DFT results

We ran SevenNet-l3i5 (machine-learned potential) on CrPt6Tl (space group P4/mmm) and found that its elastic stiffness c44 is 59.08 GPa, its VRH Poisson's ratio is 0.386, its polycrystalline P-wave velocity is 3.992 km/s, its speed of sound (shear waves, polycrystal) is 1.722 km/s and its Debye temperature from elastic constants is 229.3 K.
When HgInPS (space group R3m) (on the lattice of HgInPSe) is calculated with PET-OMat-S (machine-learned potential), the elastic stiffness c44 is 20.22 GPa, the VRH Poisson's ratio is 0.246, the polycrystalline P-wave velocity is 3.530 km/s, the speed of sound (shear waves, polycrystal) is 2.048 km/s and the Debye temperature from elastic constants is 221.9 K.
We ran PET-OMAD-S (machine-learned potential) on Al3N2As (space group I-4m2) and found that its elastic stiffness c44 is 84.96 GPa, its VRH Poisson's ratio is 0.326, its empirically estimated Vickers hardness is 8.077 GPa, its polycrystalline P-wave velocity is 7.478 km/s, its speed of sound (shear waves, polycrystal) is 3.798 km/s and its Debye temperature from elastic constants is 529.4 K.
We ran PET-OMat-S (machine-learned potential) on BaMg2Cu3 (space group P4/mmm) and found that its elastic stiffness c44 is 18.62 GPa, its VRH Poisson's ratio is 0.320, its polycrystalline P-wave velocity is 3.655 km/s, its speed of sound (shear waves, polycrystal) is 1.879 km/s and its Debye temperature from elastic constants is 230.6 K.